Simulation summary

monoclinic BaCl3S3Sr2Tl3 [Cm]
functional: rVV10
formation energy: -1.75 eV per atom

SrPtSn [P4/nmm]
functional: DFT (PBEsol)
formation energy: -0.74 eV per atom

tetragonal In2S2Se [I4_1md]
functional: r2SCAN+D3(BJ)
formation energy: -0.73 eV per atom

monoclinic AuLaS2 [P2_1/m]
functional: PET-OMat-S (machine-learned potential)
formation energy: -1.38 eV per atom

monoclinic CoMnNi10 [C2/m]
functional: r2SCAN meta-GGA
formation energy: -0.07 eV per atom

cubic Ir3RuSr8 [Pm-3m]
functional: LAK
remark: doubtful: it includes the strain energy of another functional's geometry
formation energy: -0.01 eV per atom

BaCdPH [P63mc]
functional: r2SCAN meta-GGA
formation energy: -0.76 eV per atom

monoclinic CaClI [C2/m]
functional: r2SCAN+rVV10
formation energy: -2.44 eV per atom